Computed values

InGaZnO4 (amorphous, low density, 5.53 g/cm³), In atom (bonded to 6 O; 3.68 Å from the defect) at an O vacancy (charge +2; the missing O was bonded to 3 In and 1 Ga; nearest metals In at 1.7 Å, Ga at 2.5 Å, In at 2.5 Å, In at 2.6 Å and Zn at 3.0 Å) by HSE06 on r2SCAN geometries (remark: such values missed their lab check, which had only other elements; a learned potential made the glass; includes a lasting rearrangement of the glass) => ¹¹⁵In quadrupole coupling C_Q (eQV_zz/h) 290 MHz